{"compound": "CsCl-type PdIn", "system": "Ca_In center, 1 of 16 replaced", "method": "DFT-r2SCAN", "density of states within about 0.4 eV of the Fermi energy [states/eV per atom]": 0.334}
{"compound": "hexagonal MoN", "space_group": "P6_3/mmc", "system": "Sr_Mo center (site 1 of 2), 1 of 16 replaced", "method": "MVS", "density of states within about 0.4 eV of the Fermi energy [states/eV per atom]": 0.378}
{"compound": "(010)-oriented monoclinic HfPdSi surface", "space_group": "P2_1/m", "system": "5.8 Å thick film", "method": "HSE12s", "calculated band gap [eV]": 0.0}
{"compound": "(010)-oriented monoclinic Bi5Sb7 surface", "space_group": "Cm", "system": "19.9 Å thick film", "method": "DFT-PBEsol", "surface energy γ [J m-2]": 0.5}
{"compound": "orthorhombic Pb2MgF6", "space_group": "Fmmm", "method": "DFT-HSE06", "mass density [g/cc]": 7.437, "mean nearest-neighbor separation [Å]": 2.197, "mean nearest-neighbour (NN) distance of lead for a coordination number of 12 [Å]": 2.824}
{"compound": "(110)-oriented chalcopyrite MgSnSb2 surface", "system": "6.9 Å thick film", "method": "DFT-HSE06", "mean nearest-neighbor separation [Å]": 2.786, "slab thickness between the outermost nuclei [Å]": 5.357, "minimum interatomic distance [Å]": 2.706}
{"compound": "orthorhombic CuInTe2", "space_group": "Pmn2_1", "system": "Cd_Cu center, 1 of 8 replaced", "method": "DFT-r2SCAN", "lattice parameter along the a axis [Å]": 4.470, "unit cell dimension b [Å]": 8.937, "c-axis lattice parameter [Å]": 6.270, "average nearest-neighbor distance at the 4-coordinate dopant site [Å]": 2.841, "atomic volume change ΔΩ/Ω0 [%]": 2.799}
{"compound": "trigonal Au3CuSn4", "space_group": "P-3m1", "system": "neutral v_Au center (site 4 of 4), relative to the pure elements, supercell of 48 atoms", "method": "DFT-r2SCAN", "formation enthalpy [eV]": 0.4}
{"compound": "Mg2Zn4S3Se3", "space_group": "Pm", "system": "neutral Zn interstitial, 24-atom cell", "method": "DFT-HSE06", "calculated largest eigenvalue gap in the neighborhood of the Fermi level [eV]": 1.084, "calculated energy gap between occupied and unoccupied states [eV]": 0.945}
{"compound": "KNaLi2Ti2Cr2Se8", "space_group": "C2/m", "method": "MS0", "magnetization M [μ_B/atom]": 0.5}
{"compound": "(110)-oriented cubic Ba2ZnSn surface", "space_group": "Fm-3m", "system": "5.8 Å thick film", "method": "DFT-r2SCAN", "remark": "doubtful: it includes the strain energy of another functional's geometry", "surface energy γ [J m-2]": 0.5}
{"compound": "(0001)-oriented trigonal Ba2Sr7 surface", "space_group": "P-3m1", "system": "12.3 Å thick film", "method": "r2SCAN+D3(BJ)+SOC", "remark": "doubtful: it includes the strain energy of another functional's geometry", "surface energy γ [J m-2]": 0.5}
{"compound": "rhombohedral CaYSe2", "space_group": "R-3m", "system": "P_Se center, 1 of 14 replaced", "method": "DFT-r2SCAN", "lattice parameter along the a axis [Å]": 4.099, "c-axis lattice parameter [Å]": 20.40, "average nearest-neighbor distance at the 6-coordinate dopant site [Å]": 2.808, "atomic volume change ΔΩ/Ω0 [%]": -0.043}
{"compound": "monoclinic GeSi3C3Sn", "space_group": "Pm", "method": "DFT-r2SCAN", "lattice parameter along the a axis [Å]": 5.662, "unit cell dimension b [Å]": 3.351, "c-axis lattice parameter [Å]": 5.884}
{"compound": "(11-20)-oriented trigonal CoCuIn3 surface", "space_group": "P3m1", "system": "4.4 Å thick film", "method": "DFT-HSE06", "remark": "doubtful", "density of states within about 0.2 eV of the Fermi energy [states/eV per atom]": 0.432}
{"compound": "rhombohedral ordered In0.2Ga0.6Al0.2N", "space_group": "R3m", "system": "neutral In_Ga center (site 3 of 3), relative to the pure elements, supercell of 40 atoms", "method": "DFT-r2SCAN", "formation enthalpy [eV]": 1.5}
{"compound": "CuGeNO", "space_group": "Pmc21", "method": "SevenNet-l3i5 (machine-learned potential)", "K0 [GPa]": 52}
{"compound": "TiMoCoAl", "space_group": "F-43m", "system": "W substituting for Mo, 1 in 8", "method": "DFT-PBEsol", "energy of substitution [eV]": 0.2}
{"compound": "orthorhombic In2AlBSb4", "space_group": "Pmm2", "system": "Ga_B center, 1 of 4 replaced", "method": "DFT-HSE06", "energy of substitution [eV]": -2.3}
{"compound": "tetragonal Cr5B2Ge", "space_group": "I4/mcm", "system": "neutral C_i center, relative to the pure elements, supercell of 32 atoms", "method": "DFT (LDA)", "remark": "doubtful: it includes the strain energy of another functional's geometry", "formation enthalpy [eV]": 1.3}
{"compound": "triclinic Zn6AgTi7O21", "space_group": "P1", "system": "close dopant pair", "method": "r2SCANh", "calculated largest eigenvalue gap in the neighborhood of the Fermi level [eV]": 2.489, "calculated energy gap between occupied and unoccupied states [eV]": 1.051}
{"compound": "HfP2O6F2", "space_group": "P-3m1", "method": "SCAN+rVV10", "calculated band gap [eV]": 5.4}
{"compound": "(11-20)-oriented trigonal InAlBP3 surface", "space_group": "P3m1", "system": "9.3 Å thick film", "method": "rMS-RPBEl", "remark": "doubtful: it includes the strain energy of another functional's geometry", "surface energy γ [J m-2]": 0.2}
{"compound": "rhombohedral CsTcCl6", "space_group": "R-3m", "method": "DFT-r2SCAN", "remark": "doubtful: the average over energy may be far from the value at the Fermi level itself, and can even change the other way", "density of states within about 0.4 eV of the Fermi energy [states/eV per atom]": 0.908}
{"compound": "(010)-oriented orthorhombic Ag2CuZn3 surface", "space_group": "Cmmm", "system": "19.0 Å thick film", "method": "DFT-PBEsol", "density of states within about 0.2 eV of the Fermi energy [states/eV per atom]": 0.265}
{"compound": "monoclinic Y8CoAu2", "space_group": "C2/m", "method": "DFT-PBEsol", "E_form [eV per atom]": -0.4}
{"compound": "tetragonal NiRh2O4", "space_group": "I4_1/amd", "system": "S_O center, 1 of 16 replaced", "method": "DFT-PBEsol", "lattice parameter along the a axis [Å]": 5.996, "c-axis lattice parameter [Å]": 8.534, "average nearest-neighbor distance at the 4-coordinate dopant site [Å]": 2.166, "atomic volume change ΔΩ/Ω0 [%]": 2.709}
{"compound": "(111)-oriented cubic Na2PdH6 surface", "space_group": "Fm-3m", "system": "12.5 Å thick film", "method": "r2SCAN+rVV10", "ionization potential (IP) [eV]": 5.9}
{"compound": "(100)-oriented orthorhombic SrZnO2 surface", "space_group": "Pna2_1", "system": "9.4 Å thick film", "method": "HISS", "remark": "doubtful: it includes the strain energy of another functional's geometry", "surface energy γ [J m-2]": 0.8}
{"compound": "tetragonal YAuBi2", "space_group": "P4/mmm", "system": "neutral Au_Y center, relative to the pure elements, supercell of 32 atoms", "method": "DFT (LDA)", "remark": "doubtful: it includes the strain energy of another functional's geometry", "formation enthalpy [eV]": 2.8}
{"compound": "LaCuS2", "space_group": "Pnma", "system": "(100) surface, 7.2 Å film", "method": "DFT-PBEsol", "ionization potential (IP) [eV]": 4.9}
{"compound": "monoclinic ordered InP0.4As0.2Sb0.4", "space_group": "Cm", "system": "Se_P center, 1 of 6 replaced", "method": "DFT-HSE06", "remark": "doubtful", "energy of substitution [eV]": 0.1}